Simulation summary

When Lu2Ni2In in Cmmm, orthorhombic ((100) top surface, current along [001], single crystal, fully diffuse surfaces, setting with a < b) is calculated with r²SCAN + a Boltzmann size-effect model (remark: not checked against measurements; its bulk resistivity comes from a calculation that missed its lab check), the thin-film resistivity at 295 K and 5 nm thickness is 17.2 μΩ-cm, the thin-film resistivity at 295 K and 10 nm thickness is 15.0 μΩ-cm and the thin-film resistivity at 295 K and 20 nm thickness is 13.7 μΩ-cm.